We ran r²SCAN+SOC on La3LuS6 [P3m1] and found that its hole effective mass mh* harmonically averaged over directions is 0.549 mₑ.
When BaSrPtSi [R3m] is calculated with r2SCAN, the ρab (phonon-limited, 300 K) is 52.30 μΩ·cm, the ρph(300 K) along c is 618.7 μΩ·cm, the λe-ph is 0.324 and the mean free path of electrons at 300 K is 4.823 nm.
When Rb2MgThSe4 [P2/m] is calculated with HSE06, the calculated Eg^dir is 2.694 eV.
We ran r2SCAN on Ba3MgZn2Cu6 [C2/m] and found that its average volume per atom is 23.1 Å^3/atom.
When TiSn2S3Se3 [P3m1] (with the lattice vectors of ZrSn2S3Se3) is calculated with r²SCAN+D3(BJ) (remark: without LO-TO splitting), the top zone-centre optical mode is 331 cm-1.
When LaFBrI [R3m] is calculated with r²SCAN+D3(BJ) (remark: doubtful), the hole effective mass mh* harmonically averaged over directions is 0.902 mₑ.
We ran TM on ScMnPb [P63/mmc] and found that its total magnetic moment per atom is 0.92 μ_B/atom.
We ran PET-OMat-S (machine-learned potential) on AgZrRuRh [F-43m] and found that its K0 is 163 GPa.
We ran MS0 on Ca6Mg3AgAu2 [Cmmm] and found that its average volume per atom is 27.7 Å^3/atom.
We ran LDA on Al2SnSe [I-42d] and found that its electron effective mass m* is 0.08 mₑ.
We ran optB88-vdW on BaSn2F6 [Immm] and found that its electron effective mass m* is 0.85 mₑ.
We ran LDA on tantalum(IV) selenide [R-3m] (uniaxial strain ∥ [11-20]: -2.25%) and found that its frequency of the lowest Γ-point optical mode (negative values denote imaginary frequencies) is 153.9 cm-1.
When Al6As5Sb [P3m1] (-3% biaxial strain in the (0001) plane) is calculated with PET-OMat-S+D3(BJ) (machine-learned potential), the energy difference ΔE with respect to the unstrained lattice is 20.17 meV/atom and the average in-plane stress (tensile positive) is -4.682 GPa.
We ran rVV10 on tetradymite-type Bi2Se2Te (under biaxial strain of +1.5% in the (0001) plane) and found that its energy difference ΔE with respect to the unstrained lattice is 3.009 meV/atom and its average in-plane stress (tensile positive) is 0.995 GPa.
We ran PET-MAD-S 1.6 (machine-learned potential) on Mg2Zn3Se5 [R3m] (remark: without LO-TO splitting) and found that its top zone-centre optical mode is 334 cm-1.
When Li2InGaO4 [I-4] (at 12 GPa) is calculated with PET-OMat-S+D3(BJ) (machine-learned potential), the frequency of the lowest Γ-point optical mode (negative values denote imaginary frequencies) is 130.6 cm-1.
When cubic double perovskite strontium aluminum tantalate (under biaxial strain of +3% in the (110) plane) is calculated with r2SCAN, the frequency of the lowest Γ-point optical mode (negative values denote imaginary frequencies) is 29.39 cm-1, the average high-frequency dielectric constant is 4.013 and the direction-averaged n(0) is 2.003.
We ran r²SCAN+D3(BJ)-ATM on Ba2ZnO2Cl2 [C2/m] and found that its frequency of the lowest Γ-point optical mode (negative values denote imaginary frequencies) is 79.01 cm-1, its average high-frequency dielectric constant is 3.304 and its direction-averaged n(0) is 1.818.
We ran r²SCAN+SOC on Ag5Zn [Pmmm] (remark: doubtful: it includes the strain energy of another functional's geometry) and found that its formation energy per atom is -0.01 eV per atom.
We ran r²SCAN+rVV10 on Pb2CdO2Cl2 [C2/m] and found that its mean nearest-neighbour (NN) distance of chlorine for a coordination number of 2 is 2.731 angstrom.
When CaYTeSe [R3m] is calculated with rev-vdW-DF2, the average volume per atom is 27.4 Å^3/atom.
We ran LAK on TaZnNi [P63/mmc] and found that its formation energy per atom is -0.11 eV per atom.
We ran r²SCAN+SOC on ordered Ta0.4Nb0.6 [Fmmm] and found that its near-Fermi-level density of states (DOS, window half-width ≈ 0.2 eV) is 1.388 states/eV per atom.
We ran PET-OMat-S (machine-learned potential) on MnFe2Si [Fm-3m] (uniaxial strain ∥ [001]: -1.5%) and found that its frequency of the lowest Γ-point optical mode (negative values denote imaginary frequencies) is 269.6 cm-1.